DFT results

| formula | case | functional | remark | relative TS energy ΔETS (w.r.t. the gas-phase reactant and guest-free glass) [eV] | reaction barrier measured from the molecule's most stable state beside the bond [eV] |
|---|---|---|---|---|---|
| SiO2 in the amorphous state | reaction Si-O + H2S → Si-SH + H-O of one molecule with one Si-O bond, at one 1.64 Å bond picked for a low product, with the attacked Si bonded to 4 O, and the leaving O to 2 Si at an angle of 128° to the bond | r2SCAN+rVV10 | barely checked against measurements; a learned potential made the glass; probably about 0.2 eV too low, to judge by coupled cluster on molecules | 1.07 | 1.47 |